Computed values

| compound | space group | system | method | remark | result | expt. |
|---|---|---|---|---|---|---|
| platinum nickel silicide (Pt2NiSi) | Fmmm | - | r2SCAN meta-GGA | - | platinum 5d occupation number per atom 9.0; barycentre of the filled part of the Pt 5d band referenced to the Fermi energy -4.08 eV; nickel 3d occupation number per atom 8.9; barycentre of the filled part of the Ni 3d band referenced to the Fermi energy -1.89 eV; silicon 3p occupation number per atom 2.8; barycentre of the filled part of the Si 3p band referenced to the Fermi energy -5.59 eV | - |
| uranium titanium iodide (UTiI6) | C2/m | - | HSE06 hybrid DFT | - | theoretical energy band gap 1.33 eV | - |
| intermetallic SrMg5Zn2 | Immm | - | r2SCAN meta-GGA | - | nearest-neighbour Mg–Zn distance 2.76 Å; nearest-neighbour Sr–Zn distance 3.36 Å | - |
| rubidium gadolinium terbium telluride (Rb2GdTbTe4) | P-3m1 | - | r2SCAN+rVV10 | - | nearest-neighbour Tb–Te distance 3.11 Å; nearest-neighbour Gd–Te distance 3.12 Å; nearest-neighbour Rb–Te distance 3.62 Å | - |
| Hg(NO3)I | Pnma | - | r2SCAN+rVV10 | - | effective mass of electrons in the layer plane 1.0 m_e; electron density-of-states effective mass 1.7 m_e; CB effective density of states at 300 K 5.4e+19 per cm³; energy distance from the lowest conduction band to the next 0.07 eV; hole effective mass m_h* 6.4 m_e; effective mass of holes within the layers 5.3 m_e | - |
| intermetallic La4MgGa3 | P4/mmm | - | r2SCAN meta-GGA | - | color coordinate L* 81; a* (CIELAB colour) -1; color parameter b* -3; colour coordinate C* (CIELAB) 3 | - |
| intermetallic Ta6VPd | I4/mmm | - | r2SCAN meta-GGA | - | d ln M/d ln V 10.2; K 197 GPa | - |
| KFeAlH6 | P312 | - | r2SCAN shifted to the HSE06 gap | - | direct absorption onset at α = 1 μm⁻¹ 3.76 eV; theoretical absorption edge offset above E_g 0.21 eV; direct absorption onset at α = 10 μm⁻¹ 4.13 eV; direct absorption coefficient at 589 nm 0.00 per μm; photovoltaic efficiency limit of a 0.5 μm film from direct optical transitions 0.5 % | - |
| TiFeAl | Pnma | - | r2SCAN meta-GGA | - | V_zz at the Al nucleus 1.79 ×10²¹ V/m²; EFG asymmetry (Al) 0.46; modulus of the aluminum nuclear quadrupole coupling e²Qq/h 6.35 MHz; maximum aluminum nuclear quadrupole resonance (NQR) frequency 1.83 MHz | - |
| SrI2-type CaCl2 | - | - | HSE06 hybrid DFT | - | theoretical minimum direct band gap 7.10 eV; theoretical band gap including spin-orbit coupling 7.09 eV | CaCl2 (Pnnm): band gap 10.5 eV (single crystal, XPS and quantum yield) |
| SmMo6S8 | R-3 | - | r2SCAN meta-GGA | - | plasma frequency ω_p 1.45 eV; square root of the mean-square Fermi velocity 1.97 ×10⁵ m/s; ρλ 47.3 ×10⁻¹⁶ Ω m²; plasma frequency along the direction where it is lowest 1.07 eV; maximum plasma frequency 2.01 eV; ρ × λ (best axis) 24.1 ×10⁻¹⁶ Ω m² | - |
| intermetallic LaGaAl3 | I4mm | - | r2SCAN meta-GGA | - | modulus of the gallium nuclear quadrupole coupling e²Qq/h 5.83 MHz; maximum gallium nuclear quadrupole resonance (NQR) frequency 2.92 MHz | - |
| Ag3Bi3SnS8 | R-3m | 119Sn Mössbauer spectrum | r2SCAN meta-GGA | - | chemical isomer shift of tin relative to SnO2 or CaSnO3 1.17 mm/s; electric quadrupole splitting at the tin nucleus 0.03 mm/s; V_zz at the Sn nucleus -0.37 ×10²¹ V/m²; EFG asymmetry (Sn) 0.00 | - |
| intermetallic Ni2Pt | Immm | - | HSE06 hybrid DFT | - | theoretical energy band gap 0.00 eV | - |
| L21 Au2MnIn | - | - | r2SCAN meta-GGA | metallic, and in good metals electrons carry most of the heat | B/G 6.94; P-wave velocity V_P 3.22 km s⁻¹; transverse speed of sound 1.12 km s⁻¹; average acoustic velocity 1.27 km s⁻¹; Debye characteristic temperature 144 K; theoretical minimum κ_L 0.44 W/m·K | - |
| intermetallic Sr2Cu2Au | C2/m | - | r2SCAN meta-GGA | - | ε_2 at 3 eV excluding the intraband (Drude) term 6.5; ε_2 at 5 eV excluding the intraband (Drude) term 2.7 | - |
| TbZnB5O10 | P21/c | - | r2SCAN meta-GGA | - | ΔE_f -2.73 eV/atom | - |
| intermetallic ScPd6Au5 | Immm | - | r2SCAN meta-GGA | - | density of states at the Fermi level with spin-orbit coupling 0.29 per eV per atom | - |
| intermetallic Ca5Pt3 | P63/mcm | - | r2SCAN meta-GGA | - | partial DOS of Ca 3d states at E_F per eV and Ca atom 0.20; partial DOS of Pt 5d states at E_F per eV and Pt atom 0.062 | - |
| Ba2Pd6SiSb | R-3m | - | r2SCAN meta-GGA | - | plasma frequency ω_p 2.98 eV; square root of the mean-square Fermi velocity 4.36 ×10⁵ m/s; ρλ 26.4 ×10⁻¹⁶ Ω m²; plasma frequency along the direction where it is lowest 2.44 eV; maximum plasma frequency 3.21 eV; ρ × λ (best axis) 23.8 ×10⁻¹⁶ Ω m² | - |
| C11H14N2O5 | P21 | - | r2SCAN+rVV10 | - | electron mass parallel to the a-axis 1.7 m_e; electron m* (∥ b) 3.4 m_e | - |
| ZnC6H2O4N2·2H2O | P-1 | - | r2SCAN+rVV10 | - | B_0 32 GPa | - |
| palladium indium titanium telluride (PdInTiTe3) | P21/m | - | r2SCAN+rVV10 | - | ΔE_f -0.56 eV/atom | - |
| K2Mg(CO3)2 | R-3m | - | r2SCAN meta-GGA | - | modulus of the oxygen nuclear quadrupole coupling e²Qq/h 8.17 MHz; maximum oxygen nuclear quadrupole resonance (NQR) frequency 2.18 MHz | - |
| rubidium magnesium chromium fluoride (RbMgCrF6) | Imma | - | r2SCAN+U | - | average volume per atom 14.8 Å³/atom | - |
| Y2NbIr4Ge3 | P-4m2 | - | r2SCAN meta-GGA | - | germanium 4s occupation number per atom 1.3; barycentre of the filled part of the Ge 4s band referenced to the Fermi energy -9.85 eV; germanium 4p occupation number per atom 2.9; barycentre of the filled part of the Ge 4p band referenced to the Fermi energy -4.18 eV | - |
| Cr2OCl2 | Fddd | - | r2SCAN+U | - | electron m* (∥ b) 3.1 m_e; m_e* along c 3.2 m_e; electron mass parallel to the a-axis 4.6 m_e | - |
| Rb2Mg3GeAs4 | C222 | - | r2SCAN+rVV10 | - | mean Rb Bader volume 29.4 Å^3; mean Mg Bader volume 6.7 Å^3; mean Ge Bader volume 19.6 Å^3; mean As Bader volume 42.6 Å^3 | - |
| iron oxide (FeO) | C2/m | - | r2SCAN+U | - | mean Fe Bader volume 9.3 Å^3; mean O Bader volume 11.5 Å^3 | - |
| RaCoPoO6 | C2 | - | r2SCAN+U shifted to the HSE06 gap | - | principal refractive index at 589 nm (axis inclined 15° to c) 2.17; refractive index for 589 nm light polarised at an angle of 15° to the a-axis 2.34; RI at 589 nm (along b) 2.37 | - |
| Ni2GeSe4 | Pnma | - | r2SCAN meta-GGA | - | V_zz at the Ge nucleus -1.23 ×10²¹ V/m²; EFG asymmetry (Ge) 0.18; modulus of the germanium nuclear quadrupole coupling e²Qq/h 5.81 MHz; maximum germanium nuclear quadrupole resonance (NQR) frequency 0.966 MHz | - |
| rhodium platinum antimonide (RhPt6Sb) | P4/mmm | - | r2SCAN meta-GGA | - | average volume per atom 15.8 Å³/atom | - |